Q: What does DFT-r2SCAN give for KTlCu2Br3Cl (space group #1)?
A: The hole mass (harmonic mean over directions) is 2.007 m_e, the highest zone-centre vibration of the computed cell is 354.7 cm⁻¹ and the energy of mixing from KTlCu2Cl4 and KTlCu2Br4 in the I222 structure is 2.104 meV/atom.

Task: estimate the r²SCAN+D3(BJ) result for germanium(IV) chloride (space group #15) (at 3 GPa).
Answer: lattice constant a 10.91 Å, lattice constant b 4.932 Å, lattice constant c 9.771 Å, density 3.030 g/cm³, mean distance to the nearest neighbour 2.107 Å and mean distance from the Ge site to its 4 nearest neighbours 2.108 Å

Task: estimate the PET-MAD-S 1.6 (machine-learned potential) result for BaCaW2O8 (space group #82).
Answer: shear modulus (Hill average) 29.57 GPa, Young's modulus (Hill average) 78.28 GPa, highest zone-centre vibration of the computed cell 939.0 cm⁻¹, energy of mixing from CaWO4 and BaWO4 in the I41/a structure 34.26 meV/atom, Poisson's ratio (Hill average) 0.324 and longitudinal speed of sound in a polycrystal 4.260 km/s

Task: estimate the DFT-r2SCAN result for FeCu4S4 (space group I-42m) (+3% uniaxial strain along [001]).
Answer: lattice constant a 5.276 Å, lattice constant c 10.85 Å, density 4.822 g/cm³, mean distance to the nearest neighbour 2.297 Å, shortest distance from S to its first shell of neighbours 2.292 Å and longest distance from S to its first shell of neighbours 2.313 Å

Task: estimate the PET-MAD-S 1.6 (machine-learned potential) result for LaYAgZn (space group #99).
Answer: shear modulus (Hill average) 20.95 GPa, Young's modulus (Hill average) 55.65 GPa, elastic constant C11 70.65 GPa, elastic constant C12 44.19 GPa, elastic constant C13 44.19 GPa and elastic constant C33 81.04 GPa

Task: estimate the DFT-HSE06 result for SrMgCd2Zn2 (space group #164).
Answer: energy of formation -0.20 eV/atom

Task: estimate the DFT-PBEsol result for MgLa2GeO6 (space group #148).
Answer: energy of formation -2.93 eV/atom

Q: What does optB86b-vdW give for IrAsTe (space group Pmn21) (+1% biaxial strain in the (100) plane)?
A: The theoretical band gap is 0.00 eV.